{"compound": "Sn2Si5C", "space_group": "P-42m, no. 111", "method": "DFT-PBE", "remark": "doubtful: the cell and its end members may not have kept one structure", "Sn3Si5–Si5C3 mixing energy (P-43m endmembers as reference) [meV/atom]": 233.9}